Calculated properties

RuNbO4 (P21/c), (010) surface by DFT-r2SCAN -> work function 5.71 eV
GaPdY$_{2}$ (P2$_{1}$/m), (10-2) surface by DFT-r2SCAN -> work function 3.13 eV
Si$_{3}$Ti$_{3}$V$_{2}$ (P6$_{3}$/mcm), (10-11) surface by DFT-r2SCAN -> work function 3.73 eV
Pt5Ge (P-3m1), (0001) surface by r²SCAN+rVV10 -> work function 5.36 eV
Si$_{2}$ThY (Pmma), (100) surface by DFT-r2SCAN -> work function 2.92 eV
CrB-type AlZr, (041) surface by DFT-r2SCAN -> work function 4.25 eV
Al$_{3}$Ca (P6$_{3}$/mmc), (10-10) surface by DFT-r2SCAN -> work function 3.09 eV
Ga$_{2}$Ir$_{5}$La$_{2}$ (R-3m), (10-17) surface by DFT-r2SCAN -> work function 3.59 eV
AcNi$_{2}$Sb$_{2}$ (P4/nmm), (112) surface, no spin by DFT-r2SCAN -> work function 3.81 eV
N$_{4}$Nb$_{2}$Zr (P6$_{3}$/mmc), (0001) surface by DFT-r2SCAN -> work function 6.47 eV
CuAu (I41/amd), (112) surface by DFT-r2SCAN -> work function 4.95 eV
AlPt$_{3}$ (P4/mbm), (102) surface by DFT-r2SCAN -> work function 5.02 eV
GeTiY (P4/nmm), (001) surface by DFT-r2SCAN -> work function 2.78 eV
Bi$_{2}$HgSn (Pmmn), (010) surface by r²SCAN+rVV10 -> work function 4.22 eV
B$_{10}$La$_{9}$Pt$_{26}$ (I4/mmm), (103) surface by DFT-r2SCAN -> work function 3.85 eV
CTa$_{2}$ (P-3m1), (01-12) surface by DFT-r2SCAN -> work function 4.16 eV
Y4NiS3 (P2/c), (10-1) surface, no spin by DFT-r2SCAN -> work function 2.85 eV
Al$_{2}$CoPt$_{2}$ (I4/mmm), (001) surface, no spin by DFT-PBEsol -> work function 5.45 eV
A15 GeMo$_{3}$, (110) surface by DFT-r2SCAN -> work function 4.56 eV
Mo$_{2}$NaO$_{5}$ (C2/m), (100) surface by DFT-r2SCAN -> work function 3.22 eV
CoFeMn (P2$_{1}$/m), (101) surface by DFT-r2SCAN -> work function 3.93 eV
Be$_{2}$Si$_{2}$Sm (I4/mmm), (103) surface by DFT-r2SCAN -> work function 4.01 eV
V7Ir (I4/mmm), (100) surface by DFT-r2SCAN -> work function 4.80 eV
YRh2 (Fd-3m), (331) surface by DFT-r2SCAN -> work function 3.48 eV
Ag$_{11}$AlLi$_{4}$ (I4/mmm), (111) surface by DFT-r2SCAN -> work function 4.11 eV
GeLa$_{3}$Li$_{3}$Ni$_{2}$ (P-62m), (10-10) surface, no spin by DFT-r2SCAN -> work function 2.40 eV
Ce$_{2}$Os$_{3}$Si (R-3m), (11-23) surface by DFT-r2SCAN -> work function 3.44 eV
Al$_{3}$Nb$_{2}$Sc (Cmmm), (100) surface by DFT-r2SCAN -> work function 3.94 eV
Cl$_{2}$Cu$_{3}$Se (Imm2), (010) surface by DFT-r2SCAN -> work function 5.42 eV
BaIn$_{6}$Zn (P4/mmm), (102) surface by DFT-r2SCAN -> work function 3.88 eV
Cu$_{2}$O$_{4}$V (I4$_{1}$/amd), (001) surface by DFT-r2SCAN -> work function 5.78 eV
Au2AlO2 (R-3m), (01-12) surface by DFT-r2SCAN -> work function 5.62 eV